Calculated properties

Task: estimate the r²SCAN result for yttrium oxyselenide [No. 164].
Answer: density 5.54 g/cc, formation energy with respect to competing phases -87 meV per atom and E_coh 6.71 eV per atom

Q: What does r²SCAN give for β-LiSn?
A: The density is 4.93 g/cc, the formation energy with respect to competing phases is -20 meV per atom, the E_coh is 2.75 eV per atom and the N(E_F) is 0.24 per eV per atom.

Task: estimate the r²SCAN result for CaHfMnH6 [F-43m].
Answer: density 6.26 g/cc, E_coh 3.21 eV per atom and N(E_F) 0.259 per eV per atom

Q: What does r2SCAN+rVV10 give for anti-Ruddlesden-Popper Ba4Bi2O?
A: The density is 6.33 g/cc, the formation energy with respect to competing phases is -60 meV per atom and the E_coh is 4.13 eV per atom.